Computed values

Calculations on Rb₂PbCdCl₆ (#123) (at p = 1.5 GPa) with DFT-PBEsol yield a volume of 30.2 Å³/atom.